Computed values

formula  system  functional  remark  EFS relative to isolated neutral passivated site + H2O(g) [eV]
a Si dangling bond (backed by two Si and one O) near the interface of HfO2 on Si(001)  0.4 Å into the Si from interface 1, the upper (001) face of Si against HfO2, total charge 0, reaction: Si-H + H2O → Si-OH + H2  r²SCAN+rVV10  one path at one site in one model; not checked against measurements  -0.99
threefold-coordinated Ge atom with one dangling bond and three Ge neighbours, near the interface between Al2O3 and Ge(001)  0.7 Å into the Ge from interface 1, the upper (001) face of Ge against Al2O3, total charge 0, reaction: Ge-H + H2O → Ge-OH + H2  HSE06  one path at one site in one model; an end point may not be fully relaxed; not checked against measurements  0.75